Computed values

Task: estimate the rev-vdW-DF2 result for Cl absorbed interstitially below the TiN(100) surface (Cl coverage of 1.4 atoms/nm², most favorable site 2.15 to 4.3 Å beneath the surface) (remark: this method missed its lab check on pure metals).
Answer: absorption energy (Cl taken from gaseous HCl minus ½ H2, negative if exothermic) 10.30 eV and energy relative to Cl on the surface 11.87 eV

Q: What does BEEF-vdW on rescaled rev-vdW-DF2 geometries give for Co/Si-terminated CoSi2(110) with O in a subsurface interstitial position (1.2 O atoms/nm², lowest-energy site within 2.15 Å below the surface) (remark: the same calculation in rev-vdW-DF2 missed its lab check on pure metals)?
A: The absorption energy (O taken from gaseous H2O minus H2, negative if exothermic) is 1.52 eV and the energy relative to O on the surface is 2.73 eV.

Q: What does r2SCAN+rVV10 on rescaled rev-vdW-DF2 geometries give for subsurface interstitial P under the Si-terminated tetragonal WSi2(112) surface (1.2 P atoms/nm², most stable site 2.15 to 4.3 Å deep) (remark: the same calculation in rev-vdW-DF2 missed its lab check on pure metals; metastable, as a structure with a displaced host atom lies over 1 eV lower)?
A: The absorption energy (P taken from gaseous PH3 minus 3/2 H2, negative if exothermic) is 6.05 eV and the energy relative to P on the surface is 7.08 eV.